amorphous HfF4, reaction Hf* + 4 F* + 3 HCl(g) → Hf vacancy + HfFCl3(g) + 3 HF(g) at a top Hf atom (originally bonded to 6 F), 1.39 nm² cell
functional: r2SCAN+rVV10
remark: this method missed its lab check on which materials etch; one site of one small amorphous model
overall reaction energy, normalized per atom removed: 3.56 eV

InF3(01-12), reaction In* + 3 F* + HCOOH(g) → In vacancy + InF2(HCOO)(g) + HF(g) at a top In atom (originally bonded to 6 F), 1.17 nm² cell
functional: ωB97M-V//r2SCAN+rVV10
remark: r2SCAN+rVV10 missed its lab check on which materials etch
overall reaction energy, normalized per atom removed: 4.27 eV

defective α-AlF3(01-12) surface with one AlF3 added as an ad-unit, reaction Al* + 3 F* + 3 HCl(g) → AlCl3(g) + 3 HF(g) at the added Al atom (originally bonded to 5 F), 1.92 nm^2 surface supercell
functional: HSE06-D3(BJ)//r2SCAN+rVV10
remark: r2SCAN+rVV10 missed its lab check on which materials etch
overall reaction energy, normalized per atom removed: 3.66 eV

solid MgF2 [P42/mnm], etch reaction MgF2(s) + 2 Hacac(g) → Mg(acac)2(g) + 2 HF(g)
functional: HSE06-D3(BJ)//r2SCAN+rVV10
remark: only r2SCAN+rVV10 has a lab check's verdict
overall reaction energy, normalized per atom removed: 2.60 eV

amorphous HfO2 surface with an F coverage of 6.7 nm⁻², reaction Hf* + 4 F* + 3 H(Me2amd)(g) → Hf vacancy + HfF(Me2amd)3(g) + 3 HF(g) (Me2amd = N,N'-dimethylacetamidinate) at a top Hf atom (originally bonded to 5 F and 1 O), 1.19 nm^2 surface supercell
functional: rev-vdW-DF2//r2SCAN+rVV10
remark: r2SCAN+rVV10 missed its lab check on which materials etch; one patch of a glass that a learned potential made; the surface is metastable, as it has a lower form
overall reaction energy, normalized per atom removed: 4.72 eV

bare α-Al2O3(0001), reaction Al* + 3 HCl(g) + 2 CO(g) → Al vacancy holding 3 H + AlCl3(CO)2(g) at a top Al atom (originally bonded to 3 O), 1.37 nm² cell
functional: rev-vdW-DF2//r2SCAN+rVV10
remark: not checked against measurements; the last uptake includes an O atom's return to its site
overall reaction energy, normalized per atom removed: -2.05 eV

adatom-bearing Ir(111), reaction Ir* + 2 HCl(g) + 2 CO(g) → IrCl2(CO)2(g) + H2(g) at the added Ir atom (originally bonded to 3 Ir), 1.59 nm^2 surface supercell
functional: RPBE//r2SCAN+rVV10
remark: not checked against measurements; a structure isn't fully relaxed; its electronic state is in doubt
overall reaction energy, normalized per atom removed: -2.34 eV

bulk LaCl3 [P63/m], etch reaction LaCl3(s) + 2 iPrOH(g) → LaCl(OiPr)2(g) + 2 HCl(g)
functional: rev-vdW-DF2//r2SCAN+rVV10
remark: only r2SCAN+rVV10 has a lab check's verdict
overall reaction energy, normalized per atom removed: 4.01 eV

bulk Ru [P63/mmc], etch reaction Ru(s) + 2 CO(g) → Ru(CO)2(g)
functional: r2SCAN+rVV10
overall reaction energy, normalized per atom removed: 2.22 eV

solid La2O3 [P-3m1], etch reaction 1/2 La2O3(s) + 3 HCOOH(g) → La(HCOO)3(g) + 1.5 H2O(g)
functional: HSE06-D3(BJ)//r2SCAN+rVV10
remark: only r2SCAN+rVV10 has a lab check's verdict
overall reaction energy, normalized per atom removed: 0.39 eV

adatom-bearing Mo(110), reaction Mo* + 3 Hhfac(g) → Mo(hfac)3(g) + 1.5 H2(g) at the added Mo atom (originally bonded to 4 Mo), 1.75 nm^2 surface supercell
functional: rev-vdW-DF2//r2SCAN+rVV10
remark: not checked against measurements
overall reaction energy, normalized per atom removed: -1.69 eV

β-ZrF4(100) surface, reaction Zr* + 4 F* + 4 SiBr4(g) → Zr vacancy + ZrBr4(g) + 4 SiFBr3(g) at a top Zr atom (originally bonded to 6 F), 1.54 nm^2 surface supercell
functional: rev-vdW-DF2//r2SCAN+rVV10
remark: r2SCAN+rVV10 missed its lab check on which materials etch
overall reaction energy, normalized per atom removed: 1.49 eV

ZrO2(-111) (monoclinic, fluorinated surface, 18.0 F/nm²), reaction Zr* + 4 F* + 2 HCOOH(g) → Zr vacancy + ZrF2(HCOO)2(g) + 2 HF(g) at a top Zr atom (originally bonded to already come out onto the surface, 6.4 Å from its site, and has 6 F), on a reconstructed surface, cell area 1.33 nm²
functional: rev-vdW-DF2//r2SCAN+rVV10
remark: r2SCAN+rVV10 missed its lab check on which materials etch; the surface has many rebuilt forms, and lower ones may exist; the surface is metastable, as it has a lower form
overall reaction energy, normalized per atom removed: 2.54 eV

NiCl2(10-14), reaction Ni* + 2 Cl* + PF3(g) → Ni vacancy + NiCl2(PF3)(g) at a top Ni atom (originally bonded to 5 Cl), 1.44 nm² cell
functional: RPBE//r2SCAN+rVV10
remark: not checked against measurements; another spin state is close in energy
overall reaction energy, normalized per atom removed: 1.01 eV

fivefold site of GaF3(01-12), reaction Ga* + 3 F* + 2 HNMe2(g) → Ga vacancy + GaF(NMe2)2(g) + 2 HF(g) at a top Ga atom (originally bonded to 5 F), 2.01 nm^2 surface supercell
functional: ωB97M-V//r2SCAN+rVV10
remark: r2SCAN+rVV10 missed its lab check on which materials etch
overall reaction energy, normalized per atom removed: 5.27 eV

SnF4(001) surface, reaction Sn* + 4 F* + 4 HCl(g) → Sn vacancy + SnCl4(g) + 4 HF(g) at a top Sn atom (originally bonded to 6 F), 1.65 nm^2 surface supercell
functional: RPBE//r2SCAN+rVV10
remark: r2SCAN+rVV10 missed its lab check on which materials etch
overall reaction energy, normalized per atom removed: 0.10 eV